Calculated properties

Calculations on Nb2CN (Imm2) with LAK (remark: doubtful: it includes the strain energy of another functional's geometry) yield an energy relative to the composition-weighted average of NbN and NbC in their P-6m2 forms of -24.78 meV atom⁻¹.